Q: What does DFT-r2SCAN give for Ca3Pt9SiB2 (space group P-3m1)?
A: The DOS at E$_F$ with SOC is 0.29 per eV per atom and the atomisation energy per atom including spin-orbit effects is 5.39 eV per atom.

Q: What does DFT-r2SCAN give for NbPd$_9$Sb$_2$ (space group P4/mmm, #123)?
A: The DOS at E$_F$ with SOC is 0.64 per eV per atom.

Q: What does DFT-r2SCAN give for Y$_5$PuS$_6$ (space group C2/m, #12)?
A: The DOS at E$_F$ with SOC is 0.51 per eV per atom.

Task: estimate the DFT-r2SCAN result for Ni$_2$IrSi (space group P4/mmm, #123).
Answer: DOS at E$_F$ with SOC 0.47 per eV per atom and atomisation energy per atom including spin-orbit effects 5.43 eV per atom

Task: estimate the DFT-r2SCAN result for Nb$_4$Mo$_3$Ir (space group Pmmm, #47).
Answer: DOS at E$_F$ with SOC 0.64 per eV per atom

Q: What does DFT-r2SCAN give for MgIr2Si2 (space group I4/mmm)?
A: The DOS at E$_F$ with SOC is 0.27 per eV per atom and the atomisation energy per atom including spin-orbit effects is 5.43 eV per atom.

Task: estimate the DFT-r2SCAN result for Ba$_4$MgSb$_3$O$_{12}$ (space group Im$\bar{3}$m, #229).
Answer: DOS at E$_F$ with SOC 0.08 per eV per atom

Q: What does r2SCAN+rVV10 give for Ta$_2$WSeS$_5$ (space group Cm, #8)?
A: The DOS at E$_F$ with SOC is 0.52 per eV per atom.